Simulation summary

When Ba2PSbO6 (Fm-3m) is calculated with PBE+D3, the min. optical phonon freq. at Γ (imag. as negative) is -131.2 1/cm.
When intermetallic Fe2Co3Au3 (P4mm) is calculated with EAM (force field) (remark: doubtful: it relaxed to a cell whose proportions differ from the given one's by over 8%), the min. optical phonon freq. at Γ (imag. as negative) is 83.36 1/cm.
We ran GGA-PBEsol on wurtzite SiGe (under biaxial strain of +3% in the (0001) plane) and found that its min. optical phonon freq. at Γ (imag. as negative) is 65.62 1/cm.
We ran PET-OMAD-S (machine-learned potential) on W3MoO12 (I4mm) and found that its min. optical phonon freq. at Γ (imag. as negative) is -158.5 1/cm.
We ran SevenNet-0+D3(BJ) (machine-learned potential) on W4Se5Te3 (Cm) and found that its min. optical phonon freq. at Γ (imag. as negative) is 14.01 1/cm.
We ran MACE-MPA-0 (machine-learned potential) on NiPt3GeSi3 (Pm) and found that its min. optical phonon freq. at Γ (imag. as negative) is 48.93 1/cm.
We ran MACE-MPA-0 (machine-learned potential) on Ca2HfPbO6 (P4/mmm) and found that its min. optical phonon freq. at Γ (imag. as negative) is -167.1 1/cm.
In the lab, unstrained C (diamond, Fd-3m) shows an electronic permittivity of 5.5 and a refractive index of 2.419 (visible). When C (Fd-3m) (-1% uniaxial strain along [110]) is calculated with GGA-PBEsol, the min. optical phonon freq. at Γ (imag. as negative) is 1306 1/cm, the one-third of the trace of the high-frequency dielectric tensor is 5.862 and the zero-frequency electronic refractive index (directional average) is 2.421.
We ran PET-MAD-S 1.6 (machine-learned potential) on ScBN2 (P3m1) and found that its min. optical phonon freq. at Γ (imag. as negative) is -171.4 1/cm.
We ran GGA-PBE on Ge3Si (P-4m2) (+4.5% shear strain between [100] and [001]) and found that its min. optical phonon freq. at Γ (imag. as negative) is 84.63 1/cm.
We ran GGA-PBEsol on AlCuC2O6 (R-3) (+1.5% (0001) biaxial strain, out-of-plane dimension fixed) and found that its min. optical phonon freq. at Γ (imag. as negative) is 76.32 1/cm.
We ran GGA-PBEsol on the palladium cobalt silicide PdCoSi4 (P4/mmm) (under biaxial strain of +1.5% in the (001) plane) and found that its min. optical phonon freq. at Γ (imag. as negative) is 143.0 1/cm.
When the indium aluminum phosphide In2AlP3 (P3m1) (lattice parameters set to In2AlAs3 values) is calculated with r2SCAN+rVV10, the min. optical phonon freq. at Γ (imag. as negative) is 55.80 1/cm.
We ran GGA-PBE on rock-salt titanium(III) nitride (Fm-3m) (+2% axial strain along [001] at fixed cross-section) and found that its min. optical phonon freq. at Γ (imag. as negative) is 447.6 1/cm.
We ran GGA-PBE on IrTe2 (iridium ditelluride) (P-3m1) and found that its min. optical phonon freq. at Γ (imag. as negative) is 116.6 1/cm.
We ran Stillinger-Weber (force field) on ZnHgSSe (Pmm2) and found that its min. optical phonon freq. at Γ (imag. as negative) is 96.50 1/cm.
When intermetallic LuIn3 (Pm-3m) is calculated with DFT-LDA, the min. optical phonon freq. at Γ (imag. as negative) is 91.95 1/cm.
When the hafnium titanium nitride HfTi4N5 (C2/m) is calculated with SevenNet-l3i5 (machine-learned potential), the min. optical phonon freq. at Γ (imag. as negative) is 123.4 1/cm.
We ran SCAN on rutile tin(IV) oxide (P42/mnm) and found that its min. optical phonon freq. at Γ (imag. as negative) is 127.5 1/cm.
When Ir4SiGe3 (I4mm) is calculated with MACE-MPA-0 (machine-learned potential), the min. optical phonon freq. at Γ (imag. as negative) is 18.18 1/cm.
We ran SevenNet-0 (machine-learned potential) on the zirconium hafnium silicide ZrHfSi4 (C2/m) and found that its min. optical phonon freq. at Γ (imag. as negative) is 84.43 1/cm.
When L10-ordered GaMn is calculated with GGA-PBE, the min. optical phonon freq. at Γ (imag. as negative) is 182.3 1/cm.
We ran SevenNet-0 (machine-learned potential) on TaZr3C2Ge2 (Cmm2) and found that its min. optical phonon freq. at Γ (imag. as negative) is -45.07 1/cm.
When β-trimagnesium diarsenide (under biaxial strain of -1% in the (10-10) plane) is calculated with GGA-PBEsol, the min. optical phonon freq. at Γ (imag. as negative) is 109.8 1/cm.